low-density non-crystalline InGaZnO₄ (mass density 4.75 g/cm³), O atom (bonded to 1 Ga and 2 Zn; 3.64 Å from the defect) at interstitial H (charge -1; as a hydroxyl; nearest metals Zn at 2.5 Å, In at 2.9 Å, Ga at 3.3 Å, Ga at 3.4 Å and Zn at 3.6 Å) / LAK on r2SCAN geometries (remark: such values missed their lab check; a learned potential made the glass; it may ionize in a larger cell; metals trap two of the electrons, and in HSE06 such forms are almost never as stable as charge +1) / nuclear quadrupole coupling constant C_Q of ¹⁷O: 5.18 MHz